First-principles data

CsCdAs, (100) film, about 9 Å thick (on the ordered crystal's own axes), with P for the outermost As / hybrid DFT (HSE06) / calculated direct gap Eg,dir: 1.127 eV
CaRh2Si2(100) (No. 139), t_film = 6.1 Å / SCAN+rVV10 (remark: doubtful: it includes the strain energy of another functional's geometry) / γ_surf: 2.0 J m-2